Simulation summary

transition-state theory on HSE06-D3(BJ)//r2SCAN+rVV10 gives the reaction Co(C5H5)* + H2 → CoH* + CpH on amorphous Si3N4 with 4.3 NH2 and 4.3 NH per nm², carrying the product of N-H* + CoCp2 → N-Co(C5H5)* + CpH (1.16 nm² cell, gas at 10 Pa) (remark: not checked against measurements; a bond of the adsorbed molecule is much longer than in the gas; includes a rearrangement of the surface; its edge-sharing tetrahedra may be unusually reactive; one patch of a glass that a learned potential made; the precursor's own reaction is doubtful; the reference surface relaxed to a lower form; the slab has a lower form) a base-10 logarithm of the per-site net rate in s⁻¹ at 150 °C, assuming no competing reactions of -8.1, a base-10 logarithm of the per-site net rate in s⁻¹ at 250 °C, assuming no competing reactions of -5.2, a base-10 logarithm of the per-site net rate in s⁻¹ at 350 °C, assuming no competing reactions of -3.3 and a base-10 logarithm of the per-site net rate in s⁻¹ at 450 °C, assuming no competing reactions of -2.1. rev-vdW-DF2//r2SCAN+rVV10 predicts that Mo(CO)6 adsorbed on a full inhibitor layer of acetylacetone (enol) (bound by Hacac → C5H7O2* + ½ H2; 3.4 per nm²), less one molecule per cell, on clean TiN(100) (1.78 nm² cell) (remark: not checked against measurements) has a molecular ΔE_ads (negative for binding) of -0.25 eV. r2SCAN+rVV10 gives tricarbonyl(trimethylenemethane)ruthenium adsorbed on a full inhibitor layer of butanethiol (bound by BuSH + NH2* → C4H9S* + NH3; 3.4 per nm²) on NH2- and H-passivated Si(100)-(2×1) with one of each on every dimer and the NH2 groups lined up on a single side of the row (1.18 nm² cell) (remark: not checked against measurements) a molecular ΔE_ads (negative for binding) of -0.47 eV. transition-state theory on HSE06-D3(BJ)//r2SCAN+rVV10 predicts that the reaction Ru(tmm)(CO)3 → Ru(tmm)(CO)2* + CO (Ru(tmm)(CO)3 = tricarbonyl(trimethylenemethane)ruthenium) at a full inhibitor layer of (dimethylamino)trimethylsilane (bound by SiMe3(NMe2) + H* → SiC3H9* + C2H7N; 3.1 per nm²) on hydroxylated m-HfO2(-111) (2.3 terminal OH/nm², 2.3 bridging OH/nm²) (1.31 nm² cell, gas at 10 Pa) (remark: not checked against measurements; from a constrained structure, not a true saddle; the final products' energy is unknown; with estimated vibrations) has a base-10 logarithm of the per-site net rate in s⁻¹ at 150 °C, assuming no competing reactions of -53.5, a base-10 logarithm of the per-site net rate in s⁻¹ at 250 °C, assuming no competing reactions of -43.4 and a base-10 logarithm of the per-site net rate in s⁻¹ at 350 °C, assuming no competing reactions of -36.6. optB88-vdW//r2SCAN+rVV10 gives the reaction C2F3O2* + H2 → CF3COOH + H* at a full inhibitor layer of CF3COOH (bound by CF3COOH → C2O2F3* + ½ H2; 6.1 per nm²) on Cu (111), bare (1.48 nm² cell) (remark: r2SCAN+rVV10 missed its lab check on layers' densities and losses) an activation barrier relative to the adsorbed state of 0.63 eV, a ΔE‡ relative to the separated reactants of 0.75 eV, a reaction energy from the separated reactants to the adsorbed products of -0.01 eV, an E(separated products) − E(separated reactants) of 0.71 eV and a gaseous product desorption energy of 0.72 eV. r2SCAN+rVV10 gives the reaction O-H* + MoO2Cl2 → O-MoO2Cl* + HCl at a full inhibitor layer of (dimethylamino)dimethyl(3,3,3-trifluoropropyl)silane (bound by SiMe2(C2H4CF3)(NMe2) + H* → SiC5H10F3* + C2H7N; 2.1 per nm²) on a-SiO2 with an OH site density of 4.1 sites/nm² (1.45 nm² cell) (remark: an unconfirmed saddle; one patch of a glass that a learned potential made; the slab has a lower form) a H–Cl distance between the reacting atoms in the transition state of 1.34 Å, a Mo–O distance between the reacting atoms in the transition state of 1.92 Å, a smallest of 3 reacting O–H interatomic distances at the saddle point of 0.98 Å, a reacting O-H distance at the transition state, longest of 3 of 1.70 Å and a Mo–Cl distance between the reacting atoms in the transition state of 3.10 Å. optB88-vdW//r2SCAN+rVV10 predicts that the reaction MoF6 → MoF6* (in which the surface's Si-Ge bond parts) on Si0.5Ge0.5(100), with OH on each dimer's Si and H on its Ge, on alternate sides of the row (1.22 nm² cell) (remark: not checked against measurements; one random arrangement of the alloy; other bonds change too; the path was followed in a higher electronic state) has a reaction energy from the separated reactants to the adsorbed products of -1.75 eV. transition-state theory on rev-vdW-DF2//r2SCAN+rVV10 predicts that the reaction [C4H10Si]* + Ru(tmm)(CO)3 → [C4H10Si]Ru(tmm)(CO)2* + CO (Ru(tmm)(CO)3 = tricarbonyl(trimethylenemethane)ruthenium) at a full inhibitor layer of butylsilane (bound by SiH3(nBu) → SiC4H10* + H2; 6.3 per nm²), less one molecule per cell, on Ru (0001), bare (1.57 nm² cell, gas at 10 Pa) (remark: not checked against measurements; a structure isn't fully relaxed; from a constrained structure, not a true saddle; the reference layer relaxed to a lower form; with estimated vibrations) has a log k (base 10, k in s⁻¹) for the surface reaction from the adsorbed state at 250 °C of -52.7. r2SCAN+rVV10 gives the reaction C8H20NSi* + H2O → SiMe2(nBu)(NMe2) + OH* at a full inhibitor layer of butyl(dimethylamino)dimethylsilane (bound by SiMe2(nBu)(NMe2) → SiC8H20N* + ½ H2; 2.0 per nm²) on W (110), bare (1.48 nm² cell) a H–C separation at the saddle point for the bond that forms of 1.44 Å, a d_TS(O–H) of the bond cleaved in the reaction of 1.21 Å, a shorter of the two scissile carbon–tungsten bond distances at the transition state of 2.46 Å, a carbon–tungsten distance in the transition state for the longer of the two such bonds broken in the reaction of 2.78 Å, a d_TS(N–W) of the bond cleaved in the reaction of 2.41 Å and a lower bound on the imaginary frequency of the transition state of 1197 cm-1. r2SCAN+rVV10 predicts that the reaction Hf(MeCp)2Me(OMe) → Hf(MeCp)2(OMe)* + Me* (Hf(MeCp)2Me(OMe) = methoxo(methyl)bis(methylcyclopentadienyl)hafnium) on Pt (111), bare (1.07 nm² cell) (remark: not checked against measurements; its electronic state is in doubt) has an E(adsorbed products) − E(separated reactants), with the surface annealed of -4.17 eV. transition-state theory on r2SCAN+rVV10 predicts that the reaction [C6H5N]H* + Ru(EtCp)2 → [C6H5N]Ru(EtCp)* + EtCpH (Ru(EtCp)2 = bis(ethylcyclopentadienyl)ruthenium) at a full inhibitor layer of aniline (bound by aniline → C6H6N* + ½ H2; 3.0 per nm²), less one molecule per cell, on Rh (111), bare (0.99 nm² cell, gas at 10 Pa) (remark: not checked against measurements; an unconfirmed saddle; r2SCAN+rVV10's magnetism here may be an artefact; with estimated vibrations) has a log₁₀ of the Arrhenius prefactor for the surface reaction starting from the adsorbed state, in s⁻¹, at 250 °C of 13.0 and a log k (base 10, k in s⁻¹) for the surface reaction from the adsorbed state at 250 °C of -10.7. r2SCAN+rVV10 predicts that methoxo(methyl)bis(methylcyclopentadienyl)hafnium adsorbed on clean NiAl(110) (0.92 nm² cell) has a Δμ_z of the cell on adsorption, with z along the outward normal and positive meaning positive end outward of 0.77 e Å, a change in work function upon adsorption of -1.52 eV, a shift in the adsorption energy due to zero-point vibrations of 0.03 eV and an adsorption entropy ΔS_ads at 250 °C and 1 bar, harmonic approximation of -231 J/(mol K).